DFT results

RbTa2Se4 in C2/m by r2SCAN+rVV10 → sizes of spin moments (with spin-orbit coupling, Ta) 0.18 μB
La6Zn5Ga in Cmmm by r2SCAN → absorption of a small sphere in water (400 to 700 nm) 19 μm²/μm³, absorption of a small sphere in water (700 to 1350 nm) 4.5 μm²/μm³
Y2Pd3PtSi4 in P-4m2 by r2SCAN → electrons per atom (filled shells, Si 3p) 2.9, band centre from the Fermi level (filled shells, Si 3p) -3.88 eV
K2TcOCl5 in Pnma by HSE06 → calculated least direct gap 2.29 eV, calculated band gap with spin-orbit coupling 2.29 eV
SnSrO3 in Cmcm by r2SCAN → electron mass (along a) 0.28 m_e, electron mass (along b) 0.37 m_e, electron mass (along c) 0.41 m_e
antiperovskite PdMn3N by r2SCAN → shear modulus 76.4 GPa, Young's modulus 193 GPa, Poisson ratio 0.26, density 7.52 g/cm³, hydrostatic bulk modulus 136 GPa, universal anisotropy index 0.01
C13H13F3N2O2 in P-1 by r2SCAN+rVV10 → energy above hull 278 meV/atom, cohesive energy 4.88 eV/atom, density 1.57 g/cm³
NpURb2Se6 in Fm-3m by r2SCAN+rVV10 → mean Bader basin volume (Rb) 29.6 Å³, mean Bader basin volume (U) 18.6 Å³, mean Bader basin volume (Np) 19.9 Å³, mean Bader basin volume (Se) 36.9 Å³